Calculated properties

Q: What does DFT-r2SCAN give for Sn9Ge3Si8 in C2?
A: The mixing energy relative to Ge₃Si₂ and Sn₃Si₂ in the Imm2 structure is 11.76 meV atom⁻¹.